Calculated properties

1. theta-Al2O3, v_Al-H_i complex, S = 1/2 center of charge -1 and roughly Cs symmetry, on the Al site coordinated by 4 O at 1.77 Å on average: hybrid DFT (HSE06) net spin on all the Al atoms -0.01 electrons, net spin on all the H atoms 0.00 electrons, net spin on all the O atoms 1.01 electrons